Calculated properties

Within PBEsol on HSE06 geometries, a La substitutional on Zr paired with a Cl substitutional on O in monoclinic ZrO2 (P21/c, monoclinic) (charge +1, spin 1/2, on the O site with 3 Zr at a mean 2.09 Å, about C1 symmetry, nucleus: Zr with 6 O at 2.03 to 2.32 Å and 1 Cl at 2.49 Å, 2.32 Å from the atom with the most spin) (remark: this charge is never the stable one; the isotropic part lacks core polarization) is found to have a Zr-91 spin-dipolar hyperfine constant A_dip (A∥ = A_iso + 2A_dip) of -0.46 MHz.